crystal & space group & case & method & remark & result \\
\hline
BH$_{3}$(ads) on Ir(111) at a preadsorbed hfac coverage of 1.9 nm⁻² & - & 1.61 nm² cell, hfac: hexafluoroacetylacetonate & optB88-vdW//rev-vdW-DF2 & the same calculation in rev-vdW-DF2 missed its lab check on clean surfaces & adsorbate binding energy (negative = attractive) -2.44 eV \\
monoclinic HfO2 & P21/c & W on Hf's site next to Zr on Hf's site, charge 0, spin 1, about C1 symmetry, nucleus: Zr with 7 O at 2.04 to 2.27 Å, part of the defect, 3.91 Å from the atom with the most spin & r2SCAN on HSE06 geometries & hardly checked against measurements for such a metal; the isotropic part is numerically unsure by about 3 MHz; the isotropic part lacks core polarization; in a test radical the isotropic part was over 25% off the all-electron value & ⁹¹Zr Fermi contact term A$_{iso}$ 1.13 MHz \\
clean Co(0001) surface & - & surface Co atom (bonded to 9 Co, and to S of the adsorbate; 0.1 Å above the adsorbate-free surface's top heavy atom; one of 2 alike) beside intact adsorbed BuSH, at a coverage of 1.19/nm² & PBEsol ΔSCF on r2SCAN+rVV10 geometries & its lab check passed, but had no case like this; at best metastable, as a reacted form is lower; about the mean of a spin-split line & Co 2p3/2 core-level shift with respect to the substrate line -0.14 eV \\
elementary step *CH$_{3}$ → *CH$_{2}$ + *H on tetragonal-phase MoSi$_{2}$(110) with mixed Mo/Si termination & - & - & rev-vdW-DF2 & this method missed its lab check & reaction barrier measured from the adsorbed reactant 0.48 eV \\
(2×1)-reconstructed Si(100) surface with one Si–NH$_{2}$ and one Si–H per dimer, all Si–NH$_{2}$ on the same side of the row & - & reacted CO2 (inserted into a surface Si-Si bond), at a coverage of 0.85/nm² & r2SCAN on r2SCAN+rVV10 geometries & other products may be lower & vacuum level (VL) shift due to the adsorbate, referenced to the adsorbate-free surface 0.44 eV \\
reaction Al(CH3CH(CH2)CH3)2F* → Al(CH3CH(CH2)CH3)F* + CH3CH(CH2)CH3* on Al-terminated D023-ZrAl3(110) & - & - & RPBE//rev-vdW-DF2 & this method puts whole depositions too far uphill & energy of reaction with all species adsorbed separately -0.35 eV \\
the reaction Ni(CO)4* → Ni(CO)3* + CO* on Ni/Si-terminated NiSi(111) precovered with 4.3 I per nm² & - & 1.16 nm² cell & RPBE//rev-vdW-DF2 & it binds differently on the clean surface; the clean surface's value is doubtful & coverage-induced shift of the transition-state energy from its clean-surface value, both relative to the gas phase 1.54 eV \\
In-Ga-O in the amorphous phase (In:Ga at. ratio 1:1) & - & O atom (bonded to 1 In and 2 Ga; 3.69 Å from the defect) at interstitial H (charge +1; as a hydroxyl; nearest metals Ga at 2.3 Å, Ga at 2.4 Å, Ga at 2.7 Å, Ga at 2.8 Å and In at 2.9 Å) & r2SCAN & such values missed their lab check; a learned potential made the glass & ¹⁷O quadrupole coupling C_Q (eQV_zz/h) 5.39 MHz; quadrupolar asymmetry parameter η$_{Q}$ 0.36 \\